Within rev-vdW-DF2, SiF$_4$/Ni(111), clean surface (intact molecule, surface coverage 1.20 nm^-2) (remark: the same calculation in r2SCAN+rVV10 missed its lab check) is found to have an adsorption energy (negative if bound) of -0.20 eV.
Within r2SCAN ΔSCF, an interstitial cadmium atom in diamond cubic elemental silicon (Fd$\bar{3}$m, no. 227) (charge +2, atom: Cd with 10 Si at 2.53 to 2.82 Å, part of the defect) (remark: such values missed their lab check, which had only other elements; one k-point can split like atoms by about 0.3 eV) is found to have an initial-state part of the Cd 3d shift (relative to Cd on Si's site at charge -2) of 3.08 eV.
hexagonal MoP (molybdenum monophosphide) (P$\bar{6}$m2, no. 187) (WC-type, uniaxial tension along [10$\bar{1}$0], other stress components relaxed) was studied in GGA-PBEsol, where its true tensile stress (at 1% tensile strain) equals 2.87 GPa, its true tensile stress (at 2.5% tensile strain) equals 6.88 GPa, its true tensile stress (at 5% tensile strain) equals 13.0 GPa, its true tensile stress (at 7.5% tensile strain) equals 18.4 GPa, its true tensile stress (at 10% tensile strain) equals 23.0 GPa and its true tensile stress (at 12.5% tensile strain) equals 26.9 GPa.
orthorhombic Pb$_2$Pd$_3$As (Cmc2$_1$, no. 36) (DFT structure at the r2SCAN level, a axis longest and c shortest) was studied in LAK + Boltzmann transport with a constant relaxation time (remark: the same calculation in r2SCAN missed its lab check on Hall coefficients for a constant mean free path), where its ordinary weak-field Hall coefficient at 295 K (negative if electron-like) (field along a) equals -3.41 ×10⁻¹⁰ m³/C, its ordinary weak-field Hall coefficient at 295 K (negative if electron-like) (field along b) equals -1.83 ×10⁻¹⁰ m³/C, its ordinary weak-field Hall coefficient at 295 K (negative if electron-like) (field along c) equals -4.42 ×10⁻¹⁰ m³/C and its ordinary weak-field Hall coefficient at 295 K (negative if electron-like) (averaged over directions) equals -3.22 ×10⁻¹⁰ m³/C.
the C$_2$H$_2$ + O → CHC + OH reaction with all species adsorbed on Ru(10$\bar{1}$1) was studied in rev-vdW-DF2, where its C-H distance in the transition state (breaking bond) equals 1.34 Å, its H-O distance in the transition state (forming bond) equals 1.31 Å, its magnitude of the transition state's imaginary frequency (rigid slab) equals 1514 cm-1, its net Bader charge on the adsorbate in the transition state equals -1.30 e and its zero-point correction to the forward barrier equals -0.13 eV.
the complexation equilibrium [Ru(NO$_3$)(H$_2$O)$_5$]²⁺ + NO$_3$⁻ ⇌ [Ru(NO$_3$)$_2$(H$_2$O)$_4$]⁺ + H$_2$O in water (ligand, in any protonation state: nitrate) was studied in ωB97M-V/C-PCM//B3LYP-D4 with no outer waters (remark: the same calculation in ωB97M-V/SMD missed its lab check), where its log10 of the binding constant at 25 °C equals 9.3.
Er on In's site in ZnInGaO4 (R3m) was studied in HSE06 (remark: this charge state isn't settled), where its distance from the Er atom to its nearest neighbour, O (charge 0) equals 2.24 Å and its displacement of the Er atom from the lattice site (charge 0) equals 0.15 Å.
Within B2GP-PLYP-D3(BJ)//ωB97X-D3(BJ), gas-phase negative ion formation via e⁻ + CrOCl$_3$ → CrOCl$_2$ + Cl⁻ (remark: not checked against measurements; spin-contaminated) is found to have a thermochemical threshold energy at 0 K of -1.63 eV.
Mo–I bond cleavage in adsorbed MoI on Mo(111), leaving Mo* and I* was studied in RPBE//rev-vdW-DF2, where its activation barrier from the adsorbed reactant equals 0.29 eV.
Within rev-vdW-DF2 on r2SCAN+rVV10 geometries, one H2 molecule in SiO$_2$ (amorphous, ordinary density, from bond switching) (remark: the same calculation in r2SCAN+rVV10 missed its lab check on average over such films; the glass is a bond-switching model; in some cells what the saddle joins is unconfirmed) is found to have a barrier to permeation (highest point of the easiest path through the glass, relative to the free gas, median over 5 cells) of 0.20 eV and a barrier to diffusion (highest point of the easiest path through the glass, relative to the lowest site, median over 5 cells) of 0.35 eV.
CHC on the Al-terminated (110) surface of Al$_3$Ti was studied in rev-vdW-DF2, where its shortest bond from adsorbate C to surface Al equals 2.00 Å, its shortest bond from adsorbate C to surface Ti equals 2.08 Å, its C-C bond length within the adsorbate equals 1.46 Å and its C-H bond length within the adsorbate equals 1.10 Å.
The reaction O(surface) + F2(g) → 2 F(surface) + 1/2 O2(g) on initially bare rutile TiO2(110), after replacing 3.5 O per nm² by 2 F each (1.15 nm² cell) was studied in rev-vdW-DF2//r2SCAN+rVV10 (remark: not checked against measurements; sensitive to the slab's thickness), where its mean reaction energy (from zero up to this coverage) equals -4.51 eV.